Computed values

amorphous ternary oxide containing indium and zinc in a mole ratio of 2 to 1, In atom (with a share of the trapped electrons; neighbours O at 2.13, 2.17, 2.29 and 2.42 Å; nearest metal Zn at 2.65 Å; 2.53 Å from the defect) at interstitial H (charge -1; as a hydroxyl; nearest metals In at 2.5 Å, Zn at 2.6 Å, In at 2.7 Å, In at 2.9 Å and In at 2.9 Å)
functional: DFT (r2SCAN)
remark: a learned potential made the glass; it may ionize in a larger cell; metals trap two of the electrons, and in HSE06 such forms are almost never as stable as charge +1; includes a lasting rearrangement of the glass
gain ΔNs in sphere-integrated s-state occupation, referenced to the same atom in the defect-free system: 0.10

bare Si(100) in the p(2×2) buckled-dimer reconstruction, C atom (in C5H7O; bonded to O and 2 C) of reacted acetylacetone (enol) (split into C5H7O (on Si) and OH (on Si)), coverage 0.85 per nm²
functional: r²SCAN on r²SCAN+rVV10 geometries
remark: other products may be lower
ground-state q_Bader(C): 0.78 e

freestanding Hf0.5Zr0.5O2 membrane with (010) faces and 6 cation layers, derived from the monoclinic P21/c polymorph, Hf and Zr in alternate planes, with 4 H2O taken up on each face per 27 Å² cell
functional: one-shot HSE06 on r²SCAN+rVV10 orbitals and geometries
remark: not checked against measurements; some molecules are loosely bound and turn easily; sensitive to the arrangement of H; the k-mesh can miss a band edge
IE (higher-E_vac face): 7.63 eV
surface ionization potential on the side where the vacuum level lies lower: 6.45 eV
electron affinity (EA) at the higher-vacuum-level face: 2.03 eV
E_vac − E_CBM on the side where the vacuum level is lower: 0.85 eV
calculated VBM–CBM gap (counting any surface states): 5.60 eV

amorphous phase of SiO2, one Kr atom, at one cell's bottleneck, in a ring of 7 Si and 7 O atoms, centred 2.11 Å from the nearest atom of the undisturbed glass, closest contact Kr to O 2.77 Å
functional: r²SCAN+rVV10
remark: not checked against measurements; a learned potential made the glass
bottleneck energy of the easiest permeation path through the glass, relative to the permeant in vacuum: 1.43 eV
percolation barrier for diffusion through the glass, measured from the deepest site: 1.69 eV
ZPE correction to the activation energy of permeation: 0.02 eV